{"formula": "substitutional Mg at a site 1.9 Å below the Pd(100) surface", "xc": "BEEF-vdW on rescaled rev-vdW-DF2 geometries", "remark": "the same calculation in rev-vdW-DF2 missed its lab check on pure metals", "Mg-for-Pd substitution energy vs. solid magnesium and palladium [eV]": -2.27, "segregation energy ΔE_seg referenced to a like site 3.9 Å beneath the surface (negative values favour this site) [eV]": -0.10}
{"formula": "chlorine-terminated Si(001)-2×1 surface", "case": "reaction AsH3(g) + Cl* → AsH2* + HCl(g) (exchange with a surface group; the two bonds swap partners) at a surface Si atom, 2.36 nm² cell", "xc": "RPBE//r²SCAN+rVV10", "remark": "not checked against measurements; includes a rearrangement after desorption", "effective activation barrier E_eff (maximum height of any state above any preceding state, desorption included) [eV]": 1.96}
{"formula": "hafnon (HfSiO4)", "case": "Ge(Hf) defect, in its lowest form at each charge", "xc": "HSEsol", "remark": "not checked against measurements", "relaxation volume ΔV_rel of the 0 charge state [Å³]": -8.6, "rate of change of formation energy with (001) in-plane biaxial tensile strain at charge 0 [meV/%]": 325, "strain derivative of the defect formation energy for uniaxial stress along [100] (tensile strain positive), charge state 0, minimum over defect orientations [meV/%]": 134, "strain sensitivity of the defect formation energy under [100] uniaxial tensile stress, signed maximum over orientations (q = 0) [meV/%]": 173}
{"formula": "P21/c monoclinic phase of Hf0.5Zr0.5O2 with Ba dopants at 3.12% of cation sites and charge-neutralizing O vacancies at 1.56% of sites", "case": "clamped to the polar phase's (111) plane at 0% biaxial strain, in its own lowest orientation, one quasi-random Zr16Hf15BaO63 cell", "xc": "r²SCAN+rVV10", "remark": "the monoclinic phase is strongly distorted", "average effective coordination number of Ba": 6.1, "mean bond distance of Ba to its bonded neighbours [Å]": 2.546, "average effective coordination number of Hf": 6.2, "mean bond distance of Hf to its bonded neighbours [Å]": 2.112, "average effective coordination number of Zr": 6.2, "mean bond distance of Zr to its bonded neighbours [Å]": 2.132}
{"formula": "monoclinic HfZrO4", "sg": "Pc", "case": "Ti(Hf) defect, polar orthorhombic phase, Hf and Zr in alternate (001) planes, charge -2, spin 1, about C1 symmetry, nucleus: Hf with 7 O at 2.06 to 2.29 Å, 3.53 Å from the atom with the most spin", "xc": "DD-PBE0 on HSE06 geometries", "remark": "hardly checked against measurements for such a metal; the isotropic part lacks core polarization", "isotropic component of the ¹⁷⁷Hf hyperfine tensor [MHz]": 2.91, "dipolar ¹⁷⁷Hf hyperfine coupling constant T (A∥ = a_iso + 2T) [MHz]": 0.13}
{"formula": "non-crystalline InGaZnO4", "case": "Zn atom (neighbours O at 1.97, 2.02, 2.03 and 2.21 Å; H at 1.75 Å; nearest metal Zn at 2.85 Å; 1.75 Å from the defect) at interstitial H (charge -1; as H on metal; nearest metals Zn at 1.8 Å, In at 1.8 Å, In at 2.6 Å, In at 3.2 Å and Ga at 3.3 Å)", "xc": "LAK on r²SCAN geometries", "remark": "such values missed their lab check; a learned potential made the glass; usually not the lowest form at this charge; includes a lasting rearrangement of the glass; the sign means little, as η is near 1", "nuclear quadrupole coupling constant C_Q of ⁶⁷Zn [MHz]": 15.0, "quadrupole asymmetry parameter η": 0.95}
{"formula": "4H-SiC(0001), otherwise H-terminated", "case": "reaction H(g) + F* → HF(g) (abstraction by a radical) at a surface Si atom, a neighbouring Si bears H, 0.98 nm² cell", "xc": "RPBE//r²SCAN+rVV10", "remark": "r2SCAN+rVV10 missed its lab check on barriers; its electronic state is in doubt", "activation energy from the adsorbed state [eV]": 1.25, "transition state energy with respect to the isolated reactants [eV]": 1.31, "reverse barrier from the adsorbed products [eV]": 1.02, "ΔE‡_overall, largest rise from any state to a subsequent one, desorption step included [eV]": 1.31}
{"formula": "a-In-Ga-O (cation ratio In:Ga = 2:1)", "case": "In atom (neighbours O at 2.05, 2.12, 2.15 and 2.24 Å; nearest metal Ga at 3.06 Å; 1.89 Å from the defect) with the most spin in its sphere at an O vacancy (charge +1; the missing O was bonded to 4 In; nearest metals In at 1.9 Å, In at 2.1 Å, In at 2.3 Å, In at 2.5 Å and Ga at 3.4 Å)", "xc": "LAK on r²SCAN geometries", "remark": "a learned potential made the glass; it may ionize in a larger cell; this form is never the stable one in HSE06", "local s spin magnetization inside the PAW sphere [electrons]": 0.049, "p-orbital spin population in the atom's PAW sphere [electrons]": 0.028, "atomic d spin population ρd within the PAW radius [electrons]": 0.006}